DFT results

crystal & space group & theory & result \\
\hline
NbFeCoGa & F-43m & r2SCAN & K$_{0}$ 176 GPa \\
NdCoGa & Pnma & r2SCAN & 11 component of the elastic stiffness tensor in Voigt notation 131 GPa; 12 component of the elastic stiffness tensor in Voigt notation 31.9 GPa; 13 component of the elastic stiffness tensor in Voigt notation 50.2 GPa; 22 component of the elastic stiffness tensor in Voigt notation 146 GPa; 23 component of the elastic stiffness tensor in Voigt notation 46.2 GPa; 33 component of the elastic stiffness tensor in Voigt notation 106 GPa \\